DFT results

[HISS] m-HfO2, Pd-for-Hf substitution, net spin 2 μB at charge +2 and 1 μB at charge +1 (remark: such values missed their lab check): vertical optical emission energy, conduction band to defect, charge +2 before capture = 4.73 eV
[r²SCAN] alpha-quartz SiO2 (P3221), P on Si's site next to a vacancy of O, net spin 0 μB at charge +3 and 1 μB at charge +2, in a metastable form at charge +3 (remark: the pair isn't bound at some charges; an unsure charge correction; one charge would lose its carrier to a band; such energies were too low in their lab check): vertical optical emission energy, conduction band to defect, charge +3 before capture = 3.99 eV, Franck-Condon photoionization energy for hole release from charge +3 = 2.61 eV